Calculated properties

Calculations on MgNbPt$_{2}$ (#123) with r²SCAN (remark: without LO-TO splitting) yield a highest zone-center phonon frequency of 302 cm⁻¹.

Calculations on TiSnPtS$_{6}$ (#146) with SCAN+rVV10 yield a volume of 21 Å³ per atom.

Calculations on CsZnTlF$_{4}$ (#107) with PET-MAD-S 1.6 (machine-learned potential) (remark: without LO-TO splitting) yield a highest zone-center phonon frequency of 406 cm⁻¹.

With GGA-PBEsol, we obtain for TlSbF$_{4}$ (#5) (biaxially strained by -1% in the (001) plane) (remark: doubtful: it relaxed to a cell whose proportions differ from the given one's by over 8%) an energy relative to the unstrained cell of 0.269 meV/atom and a mean in-plane stress, positive in tension of -0.224 GPa.